Computed values

crystal & system & functional & remark & result \\
\hline
reaction SiH3CH3* → CH3* + SiH3* on Ru/Si-terminated CsCl-type RuSi(110) precovered with 3.1 PF3 per nm² & lateral cell area: 0.97 nm² & r2SCAN+rVV10//rev-vdW-DF2 & the same calculation in rev-vdW-DF2 missed its lab check on clean surfaces' barriers; the surface itself rearranges & reverse barrier referenced to the products adsorbed separately 0.61 eV; transition-state energy referenced to the vapour-phase reactant -0.27 eV; coverage-induced shift of the transition-state energy from its clean-surface value, both relative to the gas phase 0.14 eV \\
reaction Ni(dmap)* → Ni* + dmap* on Al/Ni-terminated NiAl(110) precovered with 5.3 Al(CH3) per nm² & 0.94 nm² cell, dmap: 1-dimethylamino-2-propoxide & r2SCAN+rVV10//rev-vdW-DF2 & the same calculation in rev-vdW-DF2 missed its lab check on clean surfaces' barriers; an adsorbed state may be short-lived; the saddle has no imaginary mode on a rigid slab; a lower path may have been missed; DFT didn't follow the whole path & reverse barrier referenced to the products adsorbed separately 1.07 eV \\
surface reaction HI(ads) → H(ads) + I(ads) on tetragonal WSi$_{2}$(112) (Si-terminated, O precoverage 14.5 nm⁻²) & lateral cell area: 1.24 nm² & optB88-vdW//rev-vdW-DF2 & the same calculation in rev-vdW-DF2 missed its lab check on clean surfaces' barriers; the surface itself rearranges; the layer rearranges into a lower form than its reference; the layer has a lower arrangement that the search missed; the barrier may be too high, as the path starts above the reactants' lowest state; the layer rearranges into a higher form than its reference, and a lower one may exist; may include a further rebuilding of the surface & reverse barrier referenced to the products adsorbed separately 2.89 eV \\
decomposition of SiH$_{3}$Cl* to SiH$_{3}$* + Cl* over Co/Si-terminated CoSi(100) in the presence of coadsorbed PF$_{3}$ (4.3 nm⁻²) & lateral cell area: 1.17 nm² & rev-vdW-DF2 & this method missed its lab check on clean surfaces' barriers & reverse barrier referenced to the products adsorbed separately 0.97 eV; transition-state energy referenced to the vapour-phase reactant -0.35 eV; coverage-induced shift of the transition-state energy from its clean-surface value, both relative to the gas phase 0.82 eV \\